First-principles data

organosilicate glass (SiCOH) with CH3/Si = 2/3 (Si27C18O45H54 model), reaction Si-O + H2S → Si-SH + H-O of one molecule with one Si-O bond, at one 1.62 Å bond picked as typical, with the attacked Si bonded to 3 O and 1 C, and the leaving O to 2 Si at an angle of 150° to the bond / r²SCAN on r²SCAN+rVV10 geometries (remark: not checked against measurements; the glass is a bond-switching model) / energy of the molecule beside the bond before it reacts (relative to the free gas and the empty glass) -0.08 eV